Computed values

Formula; Symmetry; Case; observed; Theory; Remark; Result
ilmenite MgTiO3; -; -4.5% strain along the [0001] axis, no transverse cell relaxation; unstrained MgTiO3 (R-3): band gap = 3.7 eV (298 K); r²SCAN; -; computed minimum vertical band gap 4.108 eV
VCoGe; F-43m; -; -; mTASK; -; conduction-band effective mass 0.47 m_e
BaScGeF; P4/nmm; +2% isotropic strain within the (110) plane; -; BEEF-vdW; -; average volume per atom 27 A^3/atom
Zn2HgAsI3; Pm; -; -; r2SCAN+D3(BJ); doubtful: it includes the strain energy of another functional's geometry; enthalpy of formation -0.6 eV atom⁻¹
Ba2V2O7; C2/m; -; -; rev-vdW-DF2; -; enthalpy of formation -3.0 eV atom⁻¹
FeGa2Te4; P-42m; -1.2% strain applied along the [001] axis; -; r²SCAN; not the ground state; average volume per atom 31 A^3/atom
hexagonal-diamond Ge; P63/mmc; +0.8% isotropic strain within the (0001) plane; -; PET-OMat-S (machine-learned potential); -; "total energy per atom referenced to zero strain 1.277 meV atom⁻¹; direction-averaged in-plane stress σip (positive for tension) 1.050 GPa"
K3ScCl6; R-3; +1.6% strain applied along the [0001] axis; -; r²SCAN; -; "total energy per atom referenced to zero strain 0.422 meV atom⁻¹; uniaxial stress (+ tensile, − compressive) 0.278 GPa"
ordered AuGaPSb0.5As0.5; P2; -; -; PBEsol; without LO-TO splitting; highest optical phonon frequency at Γ 373 cm⁻¹
InTe-II; -; -3% strain applied along the [111] axis; -; PBEsol; -; "DOS within ~0.2 eV of EF 0.457 states/eV per atom; average vF 10.08 10⁵ m/s; total energy per atom referenced to zero strain 3.184 meV atom⁻¹; uniaxial stress (+ tensile, − compressive) -1.109 GPa"
SrLaAgSeTe2; Cmcm; -; -; PBEsol; doubtful; "relative permittivity εr (electronic contribution, averaged over directions) 9.086; isotropically averaged refractive index n(λ → ∞) 3.014"
VNi2; Cmcm; -; -; SevenNet-0 (machine-learned potential); -; enthalpy of formation -0.2 eV atom⁻¹
monoclinic HfMo2O8; C2/c; +1% isotropic strain within the (001) plane; -; r²SCAN; -; out-of-plane strain ε⊥ for the (001) orientation -0.724 %
SiSe2F5; C2/m; +2.25% [100]/[010] shear strain; -; v2-sregTM; -; DOS within ~0.2 eV of EF 0.116 states/eV per atom
Sc2NS; R3m; -; -; AM05; -; "DOS within ~0.2 eV of EF 0.440 states/eV per atom; average vF 3.538 10⁵ m/s"
CuSc2InN; P4/mmm; -; -; r²SCAN; -; "DOS within ~0.2 eV of EF 0.431 states/eV per atom; free-carrier plasma energy in the ab plane 4.534 eV; orientation-averaged ρλ product 14.48 10⁻¹⁶ Ω m²; ρλ perpendicular to the c-axis 14.36 10⁻¹⁶ Ω m²"
CaLa2SnC; P4/mmm; -; -; PBEsol; -; "DOS within ~0.4 eV of EF 0.353 states/eV per atom; maximum zone-centre vibrational frequency of the computational cell 421.7 cm⁻¹"
ZrSn2O6; P-31m; -; -; HSE06; -; "c13 149.5 GPa; c33 245.4 GPa; c44 135.0 GPa; Poisson's ratio (Hill) 0.285; longitudinal wave velocity of the polycrystalline aggregate 7.320 km s⁻¹; speed of sound (shear waves, polycrystal) 4.016 km s⁻¹"
Cd3In; Pm-3m; -; -; HSEsol; -; "DOS within ~0.2 eV of EF 0.262 states/eV per atom; average vF 15.50 10⁵ m/s"
ZrRuIrSi2; I-4m2; on the lattice of ZrRuCoSi2; -; r²SCAN; -; "DOS within ~0.2 eV of EF 0.402 states/eV per atom; intraband plasma frequency ωp (isotropic average) 5.218 eV; free-carrier plasma energy in the ab plane 4.504 eV; intraband plasma energy for polarisation parallel to the c axis 6.413 eV; orientation-averaged ρλ product 12.19 10⁻¹⁶ Ω m²; ρλ perpendicular to the c-axis 15.41 10⁻¹⁶ Ω m²"
LaYLuAlO6; R3; -; -; PBEsol; -; incompressibility 158 GPa
CaPtN; P4/mmm; -; -; r²SCAN; -; "density ρ 8.335 g/cm3; mean NN distance 2.122 Å; cell parameter a 3.607 Å; length of lattice vector c 3.815 Å; Pt-site bond length averaged over the 2 nearest neighbours 1.908 Å"
Sn3PbS2Se2; C2/m; -; -; B3PW91; doubtful: it includes the strain energy of another functional's geometry; ΔH_mix relative to Pb2SSe (C2/m) and Sn2SSe (C2/m) 8.079 meV atom⁻¹
Zn6Te5S; Cm; -1% isotropic strain within the (001) plane; -; M05-2X; -; computed band gap Eg 4.4 eV